DFT results

Within transition-state theory on optB88-vdW//r²SCAN+rVV10, the reaction O-H* + AsH3 → O-AsH2* + H2 on SiOCH model surface of methylated a-SiO₂ (2.8 Si-CH₃/nm², 1.4 OH/nm²) (1.45 nm² cell, gas at 10 Pa) (remark: not checked against measurements; one patch of a glass that a learned potential made; the slab may have a lower form) is found to have a log10 of the rate coefficient for desorption of the gaseous product in s⁻¹ at 250 °C of 12.3. The reaction C4H12NSi* + H2 → C4H13NSi + H* at a full inhibitor layer of bis(dimethylamino)dimethylsilane (bound by SiMe2(NMe2)2 + H* → SiC4H12N* + C2H7N; 2.0 per nm²) on beta-Si₃N₄ (0001) with 6.0 OH and 6.0 NH groups per nm² (1.50 nm² cell, gas at 10 Pa) was studied in transition-state theory on r²SCAN+rVV10 (remark: this method missed its lab check on layers' densities and losses; the slab has a lower form), where its log10 of the rate coefficient for desorption of the gaseous product in s⁻¹ at 250 °C equals 12.6 and its log10 of the reactive sticking probability at 250 °C equals -27.2. The reaction Ru(tmm)(CO)3 → Ru(tmm)(CO)2* + CO (Ru(tmm)(CO)3 = tricarbonyl(trimethylenemethane)ruthenium) at a full inhibitor layer of acetic acid (bound by AcOH + OH* → C2H3O2* + H2O; 4.1 per nm²) on amorphous TiO2 with 4.1 OH per nm² (1.46 nm² cell, gas at 10 Pa) was studied in transition-state theory on HSE06-D3(BJ)//r²SCAN+rVV10 (remark: not checked against measurements; one patch of a glass that a learned potential made; with estimated vibrations), where its log10 of the rate coefficient for desorption of the gaseous product in s⁻¹ at 250 °C equals 12.9. Within transition-state theory on rev-vdW-DF2//r²SCAN+rVV10, the reaction O-H* + PH3 → O-PH2* + H2 on a-Al₂O₃ with a surface OH coverage of 7.2 per nm² (1.11 nm² cell, gas at 10 Pa) (remark: not checked against measurements; one patch of a glass that a learned potential made; other bonds change too; the slab has a lower form) is found to have a log10 of the rate coefficient for desorption of the gaseous product in s⁻¹ at 250 °C of 12.8.